First-principles data

Compound & Space group & Case & Functional & Remark & Result \\
\hline
α-cristobalite SiO2(101) with 4.9 single silanols per nm² & - & etch step (*NH)(*O)2SiF + HCl(g) → (*O)2SiClF···*NH2 (HCl adding across the Si-N back bond; NH in place of one of the site's O neighbours), 1.63 nm² cell & transition-state theory on RPBE//r2SCAN+rVV10 & r2SCAN+rVV10 missed its lab check on barriers & log10 of the rate of crossing the barrier in s⁻¹ (from the gas at 1 Torr, per free site, 25 °C) -12.3; log10 of the rate of crossing the barrier in s⁻¹ (from the gas at 1 Torr, per free site, 250 °C) -6.1; log10 of the rate of crossing the barrier in s⁻¹ (from the gas at 1 Torr, per free site, 600 °C) -2.7 \\
Hf$_{3}$Sb & #82 & cell and coordinates from the r²SCAN meta-GGA & HSE06 + Boltzmann transport with a constant mean free path & the same calculation in r2SCAN missed its lab check; so anisotropic that a polycrystal's value can lie far from the mean & apparent carrier density from the size of the mean Hall coefficient at 295 K 0.524 ×10²² cm⁻³; Hall mobility at 295 K per nm of mean free path 2.54 cm²/(V s) \\
clean α-Al$_{2}$O$_{3}$(0001) surface & - & I atom (in HfI3; bonded to Hf, and to Al of the surface; one of 3 alike) of reacted HfI4 (split into HfI3 (on Al and O) and I (on Al)), adsorbate coverage of 0.73 per nm² & r2SCAN on r2SCAN+rVV10 geometries & other products may be lower & Bader charge of I (ground state) -0.63 e; Bader charge of I (with the core hole, counting its charge) 0.07 e; adsorbate's gain of Bader electrons with the core hole (which overstates the charge transfer) 0.22 \\
single Ag atom adsorbed on Pd(111) & - & - & transition-state theory on RPBE with PBEsol's prefactor & the same calculation in r2SCAN+rVV10 missed its lab check on barriers; the slab's magnetism may be an artefact; only a scale, as the barrier is under 3 kT & rate per path of hopping in the easiest direction (25 °C) 8.8e+10 s⁻¹; rate per path of hopping in the easiest direction (100 °C) 1.5e+11 s⁻¹; rate per path of hopping in the easiest direction (250 °C) 2.9e+11 s⁻¹; rate per path of hopping in the easiest direction (400 °C) 4.2e+11 s⁻¹ \\
single interstitial Sn atom in a-SiO$_{2}$ & - & +1 charge state, average over supercells & r2SCAN meta-GGA & a learned potential made the glass & Bader charge of Sn (at the start of migration) 0.87 e; net spin moment (at the start of migration) 1 μB; distance from Sn to its nearest atom (at the start of migration) 2.42 Å; strain energy of the glass (at the start of migration) 0.43 eV \\
a free-standing (011) film of 8 cation layers cut from monoclinic (P21/c) HfO2 & - & with 3 × (O replaced by NH) on each face per 37 Å² cell & r2SCAN+rVV10 & not checked against measurements & mean cation Bader charge in cation layer 1 (counted from the surface, mean of both faces) 2.50 e; mean cation Bader charge in cation layer 2 (counted from the surface, mean of both faces) 2.58 e; mean cation Bader charge in cation layer 3 (counted from the surface, mean of both faces) 2.64 e; mean cation Bader charge in cation layer 4 (counted from the surface, mean of both faces) 2.65 e \\
Si_Ta substitutional defect in amorphous TaN & - & mean of the per-site values & r2SCAN meta-GGA & a learned potential made the glass & Bader charge of Si 2.01 e; Bader volume of Si 7.9 Å³; magnetic moment of Si 0.0 μB; distance from Si to its nearest atom 1.75 Å \\
gas-phase dissociative electron attachment e⁻ + Si(NH2)(OMe)3 → Si(NH2)(OMe)2 + OCH3⁻ & - & - & PBE0-D3(BJ)//ωB97X-D3(BJ) & not checked against measurements & thermochemical threshold energy at 0 K 3.60 eV \\